Calculated properties

With HSEsol, we obtain for a 2D slab of ordered HfTe0.5Se0.5S a conduction band minimum below the vacuum level of 4.9 eV.
With HSE06@PBE, we obtain for rhombohedral ordered Si0.5Ge0.5 (11-20) in R3m, no. 160 (6.0 Å film, hydrogen-capped) a conduction band minimum below the vacuum level of 3.0 eV.
Calculations on rhombohedral ordered Sn0.5Ge0.5Se0.5Te0.5 (11-20) in R3m, no. 160 (4.2 Å film) with DFT-PBE yield a conduction band minimum below the vacuum level of 3.9 eV.
Calculations on tetragonal BaLiTeF (100) in P4/nmm, no. 129 (6.7 Å film) with rSCAN yield a conduction band minimum below the vacuum level of 2.1 eV.
Calculations on a thin film exposing the (110) face of GaN (about 8 Å thick, with In for the outermost Ga) with DFT (r2SCAN) yield a conduction band minimum below the vacuum level of 4.4 eV.
With LAK, we obtain for a 2D slab of InBiBr6 a conduction band minimum below the vacuum level of 3.8 eV.
Calculations on hexagonal SiPb (11-20) in P63mc, no. 186 (4.4 Å film) with DFT (LDA) yield a conduction band minimum below the vacuum level of 4.5 eV.
With LAK, we obtain for the (110) surface of AlN in F-43m (12.4 Å film) a conduction band minimum below the vacuum level of 2.6 eV. Measurements on AlN (phase not stated) find an electron affinity of 1.9 eV (clean surface, approximate).